Task: estimate the r2SCAN with HSE06 band edges result for the Sc self-interstitial in Sc2Mo3O12 (Pbcn) (remark: further charges may be stable).
Answer: donor ionization energy (0/+) 0.49 eV

Q: What does r2SCAN with HSE06 band edges give for an O-on-N substitution in CaMg3GeN4 (Cm) (site 2a at 0.73 0 0.33) (remark: further charges may be stable)?
A: The (−/+) level's depth below the conduction band minimum is 0.12 eV.